Simulation summary

pyrochlore Hg$_{2}$Nb$_{2}$O$_{7}$ by G0W0@r²SCAN → computed G₀W₀ gap 1.85 eV; vs experiment: band gap 1.8 eV (n-type electrode)
monoclinic MgHg$_{2}$Cd$_{2}$Se$_{5}$ (C2), neutral missing Se atom, Se-rich regime by r²SCAN+rVV10 → energy of formation 2.0 eV
(0 2 3) post-perovskite CaIrO$_{3}$ surface by r2SCAN → E$_{surf}$ 1.5 J/m²
rhombohedral CsK(ClO$_{4}$)$_{2}$ (R$\bar{3}$m) by r2SCAN → D$_{calc}$ 2.99 g/cm^3, formation energy with respect to competing phases 41 meV per atom, cohesive energy 2.93 eV atom⁻¹
cubic TiTaOs$_{2}$ (Fm$\bar{3}$m) by r2SCAN → ΔE$_{f}$ -0.6 eV atom⁻¹
orthorhombic TiSnO$_{4}$ (Cmmm), Pt incorporated on the Ti sublattice by r²SCAN, against HSE06's band edges → donor ionization energy 2.32 eV, deepest defect transition level, from the nearer of the VBM and CBM 1.08 eV
monoclinic Sc$_{6}$CuAl$_{3}$ (P2$_{1}$/m) by r2SCAN → elongation of the crystal's equilibrium form 1.02, equilibrium morphology flatness 1.039, proportion of the equilibrium particle surface occupied by the dominant facet type 23 %, Wulff-averaged surface energy 1.35 J/m², energy of formation of a 5 nm nanocrystal -0.120 eV atom⁻¹, particle sphericity from the Wulff construction 0.95
In15ReSe16S8 (P1) by r²SCANh → ΔE$_{f}$ -0.6 eV atom⁻¹
rhombohedral RhPt (R$\bar{3}$m) by r2SCAN (remark: +2.30 eV on another face) → difference in adsorption energy (O minus CO) at the r2SCAN level 2.715 eV
cubic Co$_{10}$AlB$_{3}$ (Fm$\bar{3}$m) by r2SCAN → K$_{0}$ 225 GPa
orthorhombic Y$_{4}$CuTe$_{3}$ (Cmmm) by HSE06 → volume per atom 28 Å³/atom
cubic Hf$_{2}$TcIr (Fm$\bar{3}$m) by r2SCAN → D$_{calc}$ 15.66 g/cm^3, formation energy with respect to competing phases -88 meV per atom, cohesive energy 7.45 eV atom⁻¹, density of states at the Fermi level 0.15 per eV per atom